Q: What does rVV10 give for Zr₃S₂SeTe₃ [R3]?
A: The C33 is 41.11 GPa, the C44 is 10.50 GPa and the Poisson's ratio ν_H in the Hill approximation is 0.249.

Task: estimate the PBEsol result for Be₂Hg₂ZnS₅ [I4̄m2] (-3.6% uniaxial strain along [110]) (remark: doubtful).
Answer: one-third of the trace of the high-frequency dielectric tensor 7.486 and long-wavelength index of refraction (isotropic average) 2.736